Compound, Case, Theory, Remark, Mean out-of-plane polar cation-anion offset in the bulk [Å]
wurtzite-phase Al0.67Sc0.33N(0001) layer between two platinum (111) contacts held at the same potential, "8 cation planes thick, ordered alloy with zigzag chains of the rarer cation, fcc Pt strained to fit the film, abrupt single-domain model, with Al in place of the metal of the electrode's first plane at its top interface, polarized toward the top interface", r2SCAN+rVV10, not checked against measurements, 0.50